Q: What does HSE06 on r2SCAN geometries give for an O atom (bonded to 2 In and 1 Ga; 3.79 Å from the defect) at an O vacancy holding two H (charge +2; as one H on metal and a hydroxyl; the missing O was bonded to 3 In; nearest metals In at 2.0 Å, In at 2.1 Å, In at 2.3 Å, Zn at 3.1 Å and In at 3.2 Å) in amorphous InGaZnO₄ (a-InGaZnO₄) (remark: such values missed their lab check; a learned potential made the glass)?
A: The ¹⁷O quadrupole coupling C_Q (eQV_zz/h) is 6.13 MHz.